DFT-HSE06 predicts that the vacancy–arsenic complex (V_Si–As_Si) in 4H-SiC in P6_3mc (4H polytype, charge -2, spin 1/2, on the quasi-cubic site of Si and the quasi-cubic site of Si, about C1 symmetry, nucleus: Si with 4 C at 1.84 to 1.90 Å, 1.84 Å from the atom with the most spin) (remark: the isotropic part lacks core polarization) has an isotropic ²⁹Si hyperfine parameter A_iso of 31.4 MHz and an anisotropic HF interaction constant b for ²⁹Si (defined by A∥ = a + 2b) of 1.08 MHz.
DD-PBE0 on HSE06 geometries predicts that the lithium–vacancy complex (Li_i–V_Si) in Si (charge +1, spin 1, about Cs symmetry, nucleus: Si with 4 Si at 2.36 to 2.38 Å, 6.86 Å from the atom with the most spin) (remark: the isotropic part lacks core polarization) has an isotropic ²⁹Si hyperfine parameter A_iso of -8.82 MHz and an anisotropic HF interaction constant b for ²⁹Si (defined by A∥ = a + 2b) of -2.32 MHz.
r2SCAN on HSE06 geometries predicts that silicon-site phosphorus in sinoite (Si2N2O) (charge 0, spin 1/2, about C1 symmetry, nucleus: Si with 1 O at 1.65 Å and 3 N at 1.72 to 1.73 Å, 3.02 Å from the atom with the most spin) (remark: this charge is never the stable one; the isotropic part lacks core polarization) has an isotropic ²⁹Si hyperfine parameter A_iso of 5.73 MHz and an anisotropic HF interaction constant b for ²⁹Si (defined by A∥ = a + 2b) of -0.98 MHz.
r2SCAN on HSE06 geometries predicts that a vacancy of O next to a vacancy of O in HfSiO4 in I41/amd (charge -3, spin 1/2, about C1 symmetry, nucleus: Si with 4 O at 1.59 to 1.64 Å, 3.21 Å from the atom with the most spin) (remark: the isotropic part lacks core polarization) has an isotropic ²⁹Si hyperfine parameter A_iso of -21.0 MHz and an anisotropic HF interaction constant b for ²⁹Si (defined by A∥ = a + 2b) of -1.28 MHz.
DFT-HSE06 predicts that a carbon interstitial defect in beta-Si3N4 in P6_3/m (charge 0, spin 1, about Cs symmetry, nucleus: Si with 4 N at 1.73 to 1.74 Å, 5.25 Å from the atom with the most spin) (remark: the isotropic part lacks core polarization) has an isotropic ²⁹Si hyperfine parameter A_iso of -4.12 MHz and an anisotropic HF interaction constant b for ²⁹Si (defined by A∥ = a + 2b) of -0.32 MHz.
r2SCAN on HSE06 geometries gives the hydrogen–phosphorus complex (H_i–P_Si) in α-quartz SiO2 in P3_221 (charge -1, spin 1/2, about C1 symmetry, nucleus: Si with 4 O at 1.59 to 1.63 Å, 2.96 Å from the atom with the most spin) (remark: this charge is never the stable one; the isotropic part lacks core polarization) an isotropic ²⁹Si hyperfine parameter A_iso of 6.33 MHz and an anisotropic HF interaction constant b for ²⁹Si (defined by A∥ = a + 2b) of -0.51 MHz.
PBEsol on HSE06 geometries predicts that the vacancy–boron complex (V_Si–B_Ge) in zinc-blende Si0.5Ge0.5 (an ordered alloy, charge 0, spin 1/2, about Cs symmetry, nucleus: Si with 4 Ge at 2.40 to 2.41 Å, 6.06 Å from the atom with the most spin) (remark: the isotropic part lacks core polarization) has an isotropic ²⁹Si hyperfine parameter A_iso of -13.4 MHz and an anisotropic HF interaction constant b for ²⁹Si (defined by A∥ = a + 2b) of -1.34 MHz.